{"compound": "wurtzite AlN", "space_group": "P63mc", "system": "Hf on Al's site next to Li on Al's site, charge 0, spin 1/2, about C1 symmetry, nucleus: N with 3 Al at 1.89 to 1.91 Å and 1 Li at 2.26 Å, with the most spin", "method": "r2SCAN on HSE06 geometries", "remark": "in a test radical the isotropic part was over 25% off the all-electron value", "¹⁴N isotropic hyperfine coupling constant [MHz]": 42.6, "¹⁴N anisotropic hyperfine constant b (A∥ = a + 2b) [MHz]": 34.5}
{"compound": "BN", "space_group": "F-43m", "system": "C on B's site next to Mg on B's site, charge +1, spin 1/2, about Cs symmetry, nucleus: N with 3 B at 1.52 to 1.53 Å and 1 Mg at 1.85 Å, with the most spin", "method": "r2SCAN on HSE06 geometries", "remark": "in a test radical the isotropic part was over 25% off the all-electron value", "¹⁴N isotropic hyperfine coupling constant [MHz]": 22.8, "¹⁴N anisotropic hyperfine constant b (A∥ = a + 2b) [MHz]": 17.4}